Simulation summary

r²SCAN predicts that Mg11In9Ga4 (space group Cmmm) has a formation energy of -0.11 eV/atom.

r²SCAN predicts that hexagonal BiMg<sub>7</sub> (space group No. 187) has a formation energy of -0.03 eV/atom.